Within r²SCAN, In substituting for Cd at the Cd core of a 30° Shockley partial in cadmium telluride (CdTe) [F-43m] (Burgers vector 1/6⟨112⟩, line along ⟨110⟩, glide plane (111), core structure: glide set, unreconstructed, one defect per 18.5 Å of line) is found to have a d_min(In–X) in bulk, X = any neighboring atom, charge state +1 of 2.83 Å and a Löwdin atomic charge on In in the bulk (q = +1) of 0.19 e.